Simulation summary

We ran DFT-PBEsol on Nb2AsP (Imm2) and found that its formation energy is -0.92 eV atom⁻¹. When a (0 0 1) slab of aluminium (10.1 Å film) is calculated with DFT-PBE (remark: doubtful: the k-mesh, or the interpolation on it, may be too coarse), the D(E) averaged from about 0.2 eV below to about 0.2 eV above EF is 0.458 states/eV per atom. When the (100) surface of Ni3Fe (Pmmn) (6.0 Å film) is calculated with PW91, the work function φ is 4.93 eV. We ran DFT-PBE on a neutral Ge self-interstitial (Ge_i) in ordered PtGe0.5Si0.5 (Pmc2_1) (32-atom cell, from the pure elements) (remark: doubtful: it includes the strain energy of another functional's geometry) and found that its formation energy is 4.60 eV. When Nb on the Ti site (Nb_Ti) in Sr3ZrTi2O9 (P-3) (1 in 6) is calculated with DFT-PBEsol (remark: doubtful), the M_tot per cell is 0.402 Bohr magnetons and the largest atomic spin magnetic moment is 0.039 Bohr magnetons. When a neutral Se vacancy in Th2N2Se (I4/mmm) (25-atom cell, from the pure elements) is calculated with DFT-PBEsol, the formation energy is 4.33 eV. We ran PW91 on the neutral Cu interstitial (Cu_i) in GeSi2N4 (P2_1/m) (28-atom cell, from the pure elements) (remark: doubtful: it includes the strain energy of another functional's geometry) and found that its formation energy is 3.91 eV. When the (110) surface of Ta2W2Mo3 (C2/m) (13.1 Å film) is calculated with DFT-PBEsol, the surface energy is 3.56 J/m^2. When a (11-20) slab of ordered Cd0.5Zn0.5S0.5Se0.5 (R3m) (8.1 Å film) is calculated with PBEsol+D3(BJ) (remark: doubtful: it includes the strain energy of another functional's geometry), the surface energy is 0.64 J/m^2. We ran DFT-PBE on CoAgCuIn (P3m1) (remark: doubtful: it includes the strain energy of another functional's geometry) and found that its formation energy is 0.21 eV atom⁻¹. When As substituting for Ge (9-fold site) in HfTiSiGe (Pm) (12.5% As) is calculated with DFT-PBEsol, the D(E) averaged from about 0.4 eV below to about 0.4 eV above EF is 0.364 states/eV per atom. When D03 Mn3Ga is calculated with PET-OMat-S (machine-learned potential) (remark: not the ground state), the formation energy is -0.07 eV atom⁻¹. We ran PBE+D3(BJ) on Sb on the Sn site (Sb_Sn) in 2H-tin(IV) sulfide (P-3m1) (under -1.6% of biaxial strain in the (0001) plane, 1 in 18) and found that its lattice parameter a is 3.609 angstrom, its c-axis length is 5.883 angstrom, its average distance from the dopant site to its 6 nearest neighbors is 2.608 angstrom and its change in cell volume per atom is -0.061 %. We ran DFT (r2SCAN) on a (11-20) slab of NiFe (P-6m2) (8.6 Å film) and found that its D(E) averaged from about 0.2 eV below to about 0.2 eV above EF is 0.689 states/eV per atom and its largest atomic spin magnetic moment is 3.143 Bohr magnetons. We ran DFT (LDA) on a (0 0 1) slab of cotunnite-type calcium difluoride (3.5 Å film) and found that its E_vac − E_VBM is 9.40 eV. In the lab, CaF2 (Fm-3m) shows an ionisation energy of 11.96 eV (printed as work function, Fermi energy plus half the gap). When a neutral Ga-on-Al antisite defect (Ga_Al) in Ga2AlN3 (I-4m2) (30-atom cell, from the pure elements) is calculated with DFT-PBE (remark: doubtful: it includes the strain energy of another functional's geometry), the formation energy is 2.05 eV. We ran PBE+D3(BJ) on Sb2SeS2 (Pnma) and found that its formation energy is -0.34 eV atom⁻¹. We ran revPBE on a (1 0 0) slab of ordered PbSe0.75Te0.25 (C2/m) (21.4 Å film) and found that its calculated direct gap Eg,dir is 0.702 eV. When a sheet of MoTeSe is calculated with DFT-PBE, the D(E) averaged from about 0.4 eV below to about 0.4 eV above EF is 0.269 states/eV per atom. When a (0 0 1) slab of WPdSi (Pnma) (3.7 Å film) is calculated with DFT-PBE, the D(E) averaged from about 0.2 eV below to about 0.2 eV above EF is 0.611 states/eV per atom. When a (0 0 1) slab of FeCo4 (Immm) (6.3 Å film) is calculated with DFT-PBE, the magnetic moment per atom is 1.94 μB/atom. When fluorite-type cobalt disilicide is calculated with vdW-DF-cx (remark: doubtful: it includes the strain energy of another functional's geometry), the formation energy is -0.52 eV atom⁻¹. Experimentally, it has a formation enthalpy of -24.6 kcal/mol, or -0.356 eV/atom (298 K). We ran vdW-DF-C09 on a (0001) slab of 4H-germanium (19.7 Å film, hydrogen-capped) and found that its electron affinity (EA) is 4.07 eV. When a (1 1 0) slab of ordered Mg0.8Zn0.2O (I4/mmm) (4.2 Å film) is calculated with revPBE+D3(BJ), the calculated direct gap Eg,dir is 3.257 eV. When a neutral C-on-Si antisite defect (C_Si) (site 3 of 3) in V2Si3C5 (P3m1) (40-atom cell) is calculated with DFT (r2SCAN), the D(E) averaged from about 0.4 eV below to about 0.4 eV above EF is 0.341 states/eV per atom, the spin polarization near the Fermi level is 18.21 % and the largest atomic spin magnetic moment is 0.291 Bohr magnetons. When W on the Ta site (W_Ta) (site 3 of 3) in Ta3SbO10 (Pm) (1 in 6) is calculated with DFT-PBEsol, the calculated largest energy gap near the Fermi level is 0.992 eV and the calculated HOMO-LUMO energy gap ΔEHL is 0.000 eV. When the (100) surface of TaSiAs (P4/nmm) (10.4 Å film) is calculated with DFT (LDA), the D(E) averaged from about 0.2 eV below to about 0.2 eV above EF is 0.461 states/eV per atom. We ran SevenNet-l3i5 (machine-learned potential) on a neutral O vacancy (V_O) (site 4 of 6) in ordered In0.5Ga1.5O3 (Cm) (30-atom cell, from the pure elements) and found that its formation energy is 4.08 eV. We ran SCAN on Sr substituting for Ca in 6R-CaSi2 (R-3m) (1 in 8) and found that its D(E) averaged from about 0.4 eV below to about 0.4 eV above EF is 0.144 states/eV per atom. We ran DFT-PBEsol on the (100) surface of MoRuGe2 (P21) (14.7 Å film) and found that its work function φ is 4.63 eV. When Zr3GeSi2N8 (Pm) is calculated with HSE06@PBE, the calculated band gap is 2.94 eV. We ran DFT (LDA) on a (1 1 1) slab of nickel (12.2 Å film) (remark: doubtful: it includes the strain energy of another functional's geometry) and found that its surface energy is 2.88 J/m^2. Experimentally, Ni (Fm-3m) has a mean surface energy of 2.28 J/m².